Computed values

rev-vdW-DF2 gives atomic Cl adsorbed on Si-terminated Mo3Si(110) precovered with 8.9 Cl per nm² (1.35 nm² cell) (remark: the layer rearranges into a higher form than its reference, and a lower one may exist) a q_Bader(ads) of -0.48 e, a ΔΦ (after minus before adsorption) of -0.14 eV and an ω_max of the adsorbate (harmonic) of 301 1/cm. rev-vdW-DF2 gives atomic C adsorbed on Ir(111) precovered with 5.8 N per nm² (1.03 nm² cell) a q_Bader(ads) of -0.40 e, a ΔΦ (after minus before adsorption) of 0.09 eV and an ω_max of the adsorbate (harmonic) of 627 1/cm.